LAK on r2SCAN geometries gives a Ga atom (with a share of the trapped electrons; neighbours O at 1.88, 1.89 and 1.91 Å; nearest metal In at 2.79 Å; 3.29 Å from the defect) at interstitial H (charge -1; as a hydroxyl; nearest metals Ga at 2.6 Å, Zn at 2.6 Å, Zn at 2.8 Å, In at 2.9 Å and In at 3.1 Å) in InGaZnO₄ in the amorphous state (remark: such values missed their lab check; a learned potential made the glass; metals trap two of the electrons, and in HSE06 such forms are almost never as stable as charge +1) a quadrupole interaction constant C_Q of the ⁷¹Ga nucleus of -19.6 MHz and an EFG asymmetry parameter η of 0.64.